Calculated properties

crystal	space group	theory	result
Ca2MnO3	I4/mmm	r2SCAN+U	maximum spin moment within an atomic sphere 4.28 μ_B
MnRuP	Pnma	DFT-r2SCAN	maximum spin moment within an atomic sphere 3.76 μ_B; energy change from the most favourable altermagnetic order to the most favourable competing order -98 meV per magnetic atom